Q: What does DFT-r2SCAN give for indium diffusion by exchange with a vacancy in V2AlC (vanadium aluminum carbide) in P6_3/mmc (substitutional on the Al site, paired with V_Al)?
A: The In magnetic moment in the lowest-energy configuration is 0 μB, the ground-state relaxation volume is 4.5 Å3, the nearest indium-vanadium separation in the lowest-energy state is 2.71 angstrom and the nearest indium-aluminum separation in the lowest-energy state is 2.84 angstrom.